Simulation summary

Experimentally, the interface of AlN with InN has a valence band offset of 1.71 eV (in size, InN/AlN order; depends on growth order, in-situ XPS). Experimentally, the interface of InN with AlN has a conduction band offset of 4 eV (in size, (0001) face, InN on AlN(0001), photoemission). We ran hybrid DFT (HSE06) on InN (10-10) (P63mc) on AlN (10-10) (P63mc) (remark: this method missed its lab check) and found that its valence offset (film less substrate) is 1.08 eV and its conduction offset (film less substrate) is -3.88 eV.